| Formula | Space group | Theory | B_0 [GPa] |
|---|---|---|---|
| tetragonal Zr3Pd4Sb2As2 | I-42m | MACE-MPA-0 (machine-learned potential) | 81 |
| LuInTe3 | Cmc21 | MACE-MPA-0+D3(BJ) (machine-learned potential) | 24 |
| monoclinic Ta3NbRu2 | C2/m | MACE-MPA-0 (machine-learned potential) | 263 |
| tetragonal WSn2O6 | P42/mnm | PET-OMat-S (machine-learned potential) | 186 |